With r2SCAN+rVV10, we obtain for one Mn atom on free-standing pristine monolayer InSe (remark: not checked against measurements; the top is a crossing of two electronic states; may not be converged; a trap on the path costs more to leave) a through-plane migration barrier across the sheet from the landing site of 0.18 eV.